Simulation summary

Task: estimate the PBE result for a neutral O vacancy defect (next to 1 Sb and 2 Ta) in TaSbO5 (space group No. 12) (vs. pure elements, 28 atoms/cell) (remark: doubtful).
Answer: ΔE_f 3.43 eV

Q: What does PBEsol give for a neutral Sb-on-As antisite (site 1 of 2) in Ga4PAs2Sb (space group Pm) (under -2.4% of biaxial strain in the (001) plane (on the ordered crystal's own axes), 32-atom cell, from the pure elements) (remark: doubtful: it includes the strain energy of another functional's geometry)?
A: The ΔE_f is 0.42 eV.

Q: What does r2SCAN give for a neutral K vacancy defect in K2CaC2O6 (space group No. 166) (vs. pure elements, 33 atoms/cell)?
A: The ΔE_f is 4.48 eV.

Q: What does PBE give for a neutral In vacancy (next to 2 As and 2 P) in In4P2AsSb (space group Amm2) (32-atom cell, from the pure elements)?
A: The ΔE_f is 3.35 eV.

Task: estimate the SevenNet-l3i5 (machine-learned potential) result for neutral antisite Sn on the Ge sublattice in Sn2GeSi (space group No. 160) (vs. pure elements, 28 atoms/cell).
Answer: ΔE_f 0.27 eV

Q: What does LAK give for a neutral Zn vacancy (site 1 of 2) in MgZn4O5 (space group Imm2) (30-atom cell, from the pure elements) (remark: doubtful: it includes the strain energy of another functional's geometry)?
A: The ΔE_f is 6.42 eV.

Q: What does PBE give for a neutral O vacancy (site 3 of 4) in Zr2GeSiO8 (space group Cmm2) (24-atom cell, from the pure elements)?
A: The ΔE_f is 4.33 eV.

Task: estimate the LDA result for a neutral S vacancy defect (next to 3 Mg and 3 Pb) in Mg2Pb2SSe3 (space group No. 1) (vs. pure elements, 32 atoms/cell) (remark: doubtful: it includes the strain energy of another functional's geometry).
Answer: ΔE_f 2.92 eV

Q: What does AM05 give for neutral antisite Ge on the Si sublattice in GeSiO4 (space group No. 14) (vs. pure elements, 36 atoms/cell) (remark: doubtful: it includes the strain energy of another functional's geometry)?
A: The ΔE_f is 3.31 eV.

Task: estimate the SevenNet-l3i5 (machine-learned potential) result for a neutral Ti vacancy defect (site 1 of 3) in ZrTiN2 (space group No. 38) (vs. pure elements, 24 atoms/cell).
Answer: ΔE_f 3.00 eV

Task: estimate the LDA result for a neutral Se vacancy defect in W3MoS7Se (space group No. 156) (vs. pure elements, 48 atoms/cell) (remark: doubtful: it includes the strain energy of another functional's geometry).
Answer: ΔE_f 2.83 eV

Task: estimate the SevenNet-l3i5 (machine-learned potential) result for a neutral O vacancy defect (6-fold site) in Sr2RuNbO6 (space group No. 87) (vs. pure elements, 30 atoms/cell).
Answer: ΔE_f 4.63 eV